Computed values

La3MgPd12 in P4/mmm by r²SCAN → energy of formation -0.7 eV per atom
Bi2 Pd9 Zn1 in P4/mmm, no. 123 by r²SCAN → energy of formation -0.3 eV per atom
Bi2 La1 Li4 in P4_2/mnm, no. 136 by r²SCAN → energy of formation -0.7 eV per atom
Cu5 La1 Sc4 in P4/mmm, no. 123 by r²SCAN → energy of formation -0.2 eV per atom
Pd1 Pt3 Si4 Y2 in P-4m2, no. 115 by r²SCAN → energy of formation -1.1 eV per atom
Ac1 B4 Fe3 O12 in R32, no. 155 by r2SCAN+U → energy of formation -2.5 eV per atom
Ga3 Ni2 Zr1 in P6/mmm, no. 191 by r²SCAN → energy of formation -0.5 eV per atom
K1 Na1 Se3 Zr1 in C2/c, no. 15 by r2SCAN+rVV10 → energy of formation -1.5 eV per atom
As2 Cu1 K1 Mn1 in I-4m2, no. 119 by r²SCAN → energy of formation -0.5 eV per atom
Ba1 Ga1 Ir2 Si1 in P4/nmm, no. 129 by r²SCAN → energy of formation -0.7 eV per atom
Mn2 Si5 Ti4 in Ibam, no. 72 by r²SCAN → energy of formation -0.7 eV per atom
SrCaSn4 in F-43m by r²SCAN → energy of formation -0.4 eV per atom
Pa2 Pu1 Te6 Tl3 in C2/m, no. 12 by r2SCAN+rVV10 → energy of formation -0.9 eV per atom
Ge1 Ta2 V3 in R-3m, no. 166 by r²SCAN → energy of formation -0.3 eV per atom
LaCo2Zn2 in C2/m by r²SCAN → energy of formation -0.1 eV per atom
SrCu4As2 in P42/mnm by r²SCAN → energy of formation -0.4 eV per atom